Calculated properties

r²SCAN ΔSCF on r²SCAN+rVV10 geometries gives a surface Zn atom (bonded to 4 O; 2.5 Å below the adsorbate-free surface's top heavy atom) beside intact adsorbed SiMe2(NMe2)2 on non-crystalline InGaZnO4 carrying 6.9 OH per nm² of surface (at a coverage of 0.86/nm²) (remark: its lab check passed, but had no case like this; one small patch, and a learned potential made the glass; the surface is metastable, as it has a lower form; a bond of the surface opens) a Zn 2p3/2 binding energy shift relative to the substrate peak of -0.05 eV, an initial-state component of the Zn 2p3/2 binding energy shift with respect to the substrate line of -0.23 eV and a final-state term of ΔEB(Zn 2p3/2) relative to the substrate peak of 0.18 eV.